First-principles data

- (101) face of alpha-cristobalite SiO2 carrying 4.9 hydroxyls per square nanometre as single silanols, O atom (in C2H6AlO3; bonded to H and O; donating an H bond to O) of the adsorbed product of the step O-AlMe2* + O3 → O-AlMe(CH2-OOOH)* (earlier: AlMe3 monomer binds at O-H and loses Me as CH4), coverage 0.61 per nm²: r2SCAN ΔSCF on r2SCAN+rVV10 geometries (remark: not checked against measurements; the product may have lower forms) initial-state part of the O 1s shift (relative to O bonded to O in gaseous O3) -1.31 eV
- InGaZnO4 with an amorphous structure, O atom (bonded to 2 In, 1 Ga and 1 Zn at 1.86 to 2.29 Å), defect-free, quenched sample 1: DFT-r2SCAN (remark: such values missed their lab check; a learned potential made the glass) quadrupole coupling C_Q of ¹⁷O -2.14 MHz, field-gradient asymmetry η 0.65